First-principles data

Calculations on a Ge vacancy near the interface of SiO2 on Si0.5Ge0.5(001) strained to Si (9.0 Å into the Si0.5Ge0.5 from interface 2, at a site bonded to 2 Ge + 2 Si) with TASK (remark: one site in one model; a nearby site is lower; a lower state of another sort isn't counted; not converged with the cell's size; the same calculation in HSE06 missed its lab check) yield a thermodynamic charge-state transition energy (0/-1) from the valence band top of Si0.5Ge0.5 of 0.09 eV and a thermodynamic charge-state transition energy (-1/-2) from the valence band top of Si0.5Ge0.5 of 0.20 eV.